Computed values

We ran HSE06 on BiAs3O6 [P213] and found that its calculated smallest direct gap is 4.52 eV, its calculated band gap including spin-orbit coupling is 3.95 eV, its crystallographic density Dx is 4.54 g/cm3 and its energy relative to competing phases is 81 meV/atom.
When BiMg₂BaSb [P2/m] is calculated with PBEsol, with the gap widened to HSE06's, the electronic dielectric constant with a scissor shift to the HSE06 band gap is 10.3 and the static dielectric constant ε0 with a scissor correction to the HSE06 gap is 17.3.
When ZnSb₂ [P2₁/c] is calculated with HSE06, the total magnetic moment per atom is 0.00 Bohr magnetons per atom.
When Zr₂AsP [P6₃/mmc] is calculated with phonons alone in PBEsol, at 300 K, the electron mean free path λ (300 K) is 14.4 nm.
When Mn₃Mg₂O₈ [C2/m] is calculated with r²SCAN, the crystallographic density Dx is 4.34 g/cm3, the energy relative to competing phases is -3 meV/atom and the E_coh is 5.11 eV per atom.
We ran r2SCAN+rVV10 on InBa₁₁Sb₂As₇ [Iba2] and found that its B0 is 31 GPa.
We ran r²SCAN on LiAl2B4N [R-3m] and found that its crystallographic density Dx is 2.85 g/cm3, its energy relative to competing phases is 187 meV/atom, its E_coh is 5.17 eV per atom and its total DOS at the Fermi energy is 0.13 per eV per atom.
When LiMg2SbP [Cmcm] (wavelength: 1064, thickness: 10) is calculated with r2SCAN, for the best-conducting or the mean polarisation, the lowest plasmon energy for the most conductive or the average polarisation is 2.26 eV and the interband onset energy (interband ε₂ = 1, best-conducting or average polarisation) is 2.32 eV.
We ran G₀W₀@r2SCAN on In₃Pt₂Pd₃ [Cmmm] (start: r²SCAN) and found that its G0W0 quasiparticle lifetime of electrons 2 eV above the Fermi level is 11.2 fs, its electron λ_inel (2 eV, G₀W₀) is 11.9 nm, its G0W0 hole lifetime at 2 eV is 11.1 fs, its hole λ_inel (2 eV, G₀W₀) is 2.0 nm and its electron λ_inel (5 eV, G₀W₀) is 2.9 nm.
We ran r2SCAN+U on MoCu₂O₄ [P1̄] and found that its enthalpy of formation is -1.32 eV per atom.
When Be₄Mn [R3̄m] is calculated with r²SCAN, the B0 is 118 GPa.
When Ir₂VLuSbAs [P4̄m2] is calculated with HSE06, the enthalpy of formation is -0.84 eV per atom.
When Al₁₃Mg₃O₂ [P3̄m1] (spin-orbit: if heavy) is calculated with phonons alone in r2SCAN, at 300 K, the intrinsic (phonon-limited) resistivity ρ at room temperature is 7.63 μΩ·cm and the conduction-electron mean free path at room temperature calculated with r2SCAN plus any correction for spin-orbit interaction is 13.1 nm.
When Au₅Ba [P6/mmm] is calculated with PBEsol, the total magnetic moment per atom is 0.00 Bohr magnetons per atom.
We ran r2SCAN+U on the (0001) surface of FeCrO3 [R32] and found that its γ_surf is 1.59 J/m2.
When HgAg₂SiTe₄ [I4̄] (temperature: 600, bands: hse06, carriers: holes, doping: 19) is calculated with phonons at Γ and the response to a field (r2SCAN), the static dielectric constant used in AMSET is 15.5 and the effective polar optical phonon energy ħω_po is 10 meV.
We ran Boltzmann equation in r2SCAN+U on CdNpO4 [Cmmm] (temperature: 300) and found that its lattice thermal conductivity anisotropy κ_max/κ_min at room temperature (r2SCAN+U) is 2.3, its mode-averaged phonon linewidth normalized by frequency at room temperature in r2SCAN with a Hubbard U correction is 2.4 % and its off-diagonal share of the phonon thermal conductivity at room temperature in an r2SCAN+U BTE calculation is 3.00 %.
When CdBaSbF [P4/nmm] is calculated with r2SCAN+rVV10, the total magnetic moment per atom is 0.00 Bohr magnetons per atom.
We ran r²SCAN on LuW3C [P4/mmm] and found that its B0 is 245 GPa.
When ScBiO₃ [R3̄] is calculated with vdW-DF-cx, the crystallographic density Dx is 7.32 g/cm3 and the energy relative to competing phases is 72 meV/atom.
When Mn2TiO6 [P-31m] (temperature: 300) is calculated with Boltzmann equation in r2SCAN+U (remark: without scattering by spins), the average lattice thermal conductivity at room temperature from the Boltzmann transport equation with r2SCAN+U is 16.02 W/m-K, the minimum over directions of the lattice thermal conductivity κl at room temperature from Boltzmann transport using r2SCAN with a Hubbard U correction is 14.35 W/m-K and the κL,max/κL,min at room temperature from the r²SCAN+U phonon BTE is 1.17.
When GaAg₂BTe₄ [I4̄] is calculated with r²SCAN, the enthalpy of formation is -0.10 eV per atom.
When the (001) surface of WMoB4 [Pmmn] is calculated with r²SCAN, the γ_surf is 3.08 J/m2.
When GaMn₃O₆ [Ia3̄] is calculated with r2SCAN with the gap of HSE06, with independent particles, the thin-film extinction coefficient (k) at λ = 193 nm is 1.09 and the real part of the film's complex refractive index at 193 nm is 2.51.